Simulation summary

formula	space group	method	result
Rb2TcIBr5	I4mm	r²SCAN+rVV10	electron density-of-states effective mass 2.9 m_0; effective density of states in the conduction band at 300 K 1.3e+20 cm⁻³; energy of the next same-spin conduction band above the lowest conduction band 0.07 eV; effective hole mass 1.2 m_0; hole density-of-states effective mass 2.9 m_0; effective density of states in the valence band at 300 K 1.2e+20 cm⁻³
NaGdTeS	R3m	r²SCAN+rVV10	electron density-of-states effective mass 1.7 m_0; effective density of states in the conduction band at 300 K 5.6e+19 cm⁻³; energy of the next same-spin conduction band above the lowest conduction band 0.00 eV; effective hole mass 0.76 m_0; hole density-of-states effective mass 1.7 m_0; effective density of states in the valence band at 300 K 5.5e+19 cm⁻³
Bi3HfNbO9	P21	r²SCAN	electron density-of-states effective mass 0.82 m_0; effective density of states in the conduction band at 300 K 1.9e+19 cm⁻³; spacing of the two lowest CBs 0.01 eV; effective hole mass 3.6 m_0; hole density-of-states effective mass 5.9 m_0; effective density of states in the valence band at 300 K 3.6e+20 cm⁻³
K3NdPm2Te6	C2/m	r²SCAN+rVV10	electron density-of-states effective mass 1.3 m_0; effective density of states in the conduction band at 300 K 3.7e+19 cm⁻³; spacing of the two lowest CBs 0.26 eV; effective hole mass 0.54 m_0; hole density-of-states effective mass 1.0 m_0; effective density of states in the valence band at 300 K 2.6e+19 cm⁻³
Na3Li3MgCl8	R-3m	r²SCAN	electron density-of-states effective mass 0.43 m_0; effective density of states in the conduction band at 300 K 7.1e+18 cm⁻³; spacing of the two lowest CBs 1.24 eV; effective hole mass 3.1 m_0; hole density-of-states effective mass 8.3 m_0; effective density of states in the valence band at 300 K 6e+20 cm⁻³
C17H14CuN3S	P-1	r²SCAN+rVV10	electron density-of-states effective mass 7.8 m_0; effective density of states in the conduction band at 300 K 5.5e+20 cm⁻³; spacing of the two lowest CBs 0.02 eV; effective hole mass 5.4 m_0; hole density-of-states effective mass 6.1 m_0; effective density of states in the valence band at 300 K 3.8e+20 cm⁻³
Mn4(PO4)3	P-1	r²SCAN+U	electron density-of-states effective mass 8.8 m_0; effective density of states in the conduction band at 300 K 6.5e+20 cm⁻³; energy of the next same-spin conduction band above the lowest conduction band 0.15 eV; effective hole mass 19 m_0; hole density-of-states effective mass 10 m_0; effective density of states in the valence band at 300 K 8e+20 cm⁻³
Ba3Al2Te6	C2/c	r²SCAN+rVV10	electron density-of-states effective mass 0.95 m_0; effective density of states in the conduction band at 300 K 2.3e+19 cm⁻³; spacing of the two lowest CBs 0.14 eV; effective hole mass 0.90 m_0; hole density-of-states effective mass 0.93 m_0; effective density of states in the valence band at 300 K 2.2e+19 cm⁻³